DFT results

crystal & system & functional & remark & Eckart tunnelling correction κ for the highest-energy TS at 100 °C & Eckart tunnelling correction κ for the highest-energy TS at 200 °C & Eckart tunnelling correction κ for the highest-energy TS at 300 °C & Eckart tunnelling correction κ for the highest-energy TS at 400 °C \\
\hline
gas-phase reaction Ru(C2H5)Cp(CO)2 + Si(NH2)4 → Ru(NHSi(NH2)3)Cp(CO)2 + C2H6 & second reactant: a molecular model of an amino group; surface modeled: silicon nitride & ωB97M-V//ωB97X-D3(BJ) & another of the model's groups binds in the highest saddle, which may lie too low & 7.5 & 2.9 & 2 & 1.6 \\